Simulation summary

DFT (r2SCAN) gives Hg on Zr's site in monoclinic ZrO2 [P21/c] (net spin 0 μB at charge 0 and 1 μB at charge -1, in a metastable form at charge 0) (remark: a lower electronic state was found; one charge is never the lowest (negative U); such values missed their lab check) a relaxation energy (charge 0, from the geometry of charge -1) of 0.62 eV, a Huang Rhys factor (charge 0, from the geometry of charge -1) of 17, an effective phonon energy (charge 0, along the 0/-1 configuration coordinate) of 25 meV, a relaxation energy (charge -1, from the geometry of charge 0) of 0.91 eV, a Huang Rhys factor (charge -1, from the geometry of charge 0) of 29 and an effective phonon energy (charge -1, along the 0/-1 configuration coordinate) of 25 meV.